r2SCAN predicts that Cm2B4O9 (P-1) has a mean Bader basin volume (Cm) of 16.3 Å³, a mean Bader basin volume (B) of 1.2 Å³ and a mean Bader basin volume (O) of 12.2 Å³.
r2SCAN gives Fe5Ga2B2 (Cmce) a mean Bader basin volume (Fe) of 10.5 Å³, a mean Bader basin volume (Ga) of 14.7 Å³ and a mean Bader basin volume (B) of 7.9 Å³.